Computed values

| Crystal | Symmetry | Case | Theory | Result |
|---|---|---|---|---|
| YBe2N2Cl | P-6m2 | biaxially strained by +1.6% in the (0001) plane | PBE | strain-induced change in total energy 5.637 meV/atom; average in-plane stress (σ_xx + σ_yy)/2 (tensile > 0) 4.986 GPa |
| MoWTaN3 | R3 | biaxially strained by +1.5% in the (0001) plane | r²SCAN | strain-induced change in total energy 9.640 meV/atom; average in-plane stress (σ_xx + σ_yy)/2 (tensile > 0) 9.881 GPa |
| ordered Zr0.5Ti0.5Si | Pmn21 | uniaxial strain ε = -3% along [001] | PET-MAD-S 1.6 (machine-learned potential) | strain-induced change in total energy 12.36 meV/atom; uniaxial stress σ (positive in tension) -8.191 GPa |
| Mg6ZnS7 | R-3m | +1% uniaxial strain along [0001] | PET-OMat-S+D3(BJ) (machine-learned potential) | strain-induced change in total energy 0.655 meV/atom; uniaxial stress σ (positive in tension) 1.292 GPa |
| HgMg5STe2Se3 | Cm | biaxially strained by +1.2% in the (100) plane | PET-MAD-S 1.6 (machine-learned potential) | strain-induced change in total energy 1.521 meV/atom; average in-plane stress (σ_xx + σ_yy)/2 (tensile > 0) 0.697 GPa |
| ZrCl4 | P2/c | uniaxial strain ε = -1.5% along [010] | PBE+D3(BJ) | strain-induced change in total energy 0.439 meV/atom; uniaxial stress σ (positive in tension) -0.237 GPa |
| B2Nb2SO7 | Cm | biaxially strained by -1% in the (010) plane | PET-OMat-S (machine-learned potential) | strain-induced change in total energy 2.803 meV/atom; average in-plane stress (σ_xx + σ_yy)/2 (tensile > 0) -4.335 GPa |
| tetragonal InLiO2 | - | biaxially strained by +1.2% in the (001) plane | PBE | strain-induced change in total energy 1.750 meV/atom; average in-plane stress (σ_xx + σ_yy)/2 (tensile > 0) 2.114 GPa |